Simulation summary

Ru2CoNiGe4(010) surface (space group Cm, no. 8), film thickness 5.6 Å by HSEsol → computed energy gap 0.00 eV